Simulation summary

* Y8CTe3Se3 (R-3m): HSE06 theoretical band gap 0.00 eV
* CaVMoO6 (Cc): r²SCAN+U elastic constant (C44) 44.6 GPa, elastic constant (C55) 44.7 GPa, elastic constant (C66) 58.6 GPa, elastic constant (C15) 15.9 GPa, elastic constant (C25) -18.6 GPa, elastic constant (C35) 1.8 GPa
* triclinic YMnGeO5 (P-1, #2): HSE06 theoretical least direct gap 3.19 eV
* monoclinic PdAgSb4 (P21/c, #14): r²SCAN width of hyperbolic range 0.00 eV, mean interband ε2 from 800 to 2500 nm 45
* LaMgSn (Pnma): r²SCAN states at the Fermi level 0.44 per eV per atom
* AgAlSiS4 (I-4): r²SCAN shifted to the HSE06 gap refractive index at long wavelengths 2.22, electronic permittivity 4.93, refractive index at 589 nm 2.30, birefringence at long wavelengths 0.048, birefringence at 589 nm 0.050, Abbe number 22
* monoclinic Cu2HgSnTe2S2 (C2, #5): r²SCAN+rVV10 absorption of a small sphere in water (400 to 700 nm) 9.9 μm²/μm³, absorption of a small sphere in water (700 to 1350 nm) 3.8 μm²/μm³
* tetragonal CdFeTeO6 (P42nm, #102): r²SCAN+U electrons per atom (filled shells, Cd 4d) 9.8, band centre from the Fermi level (filled shells, Cd 4d) -6.28 eV, electrons per atom (filled shells, Fe 3d) 5.6, band centre from the Fermi level (filled shells, Fe 3d) -5.88 eV, electrons per atom (filled shells, Te 5s) 0.7, band centre from the Fermi level (filled shells, Te 5s) -9.86 eV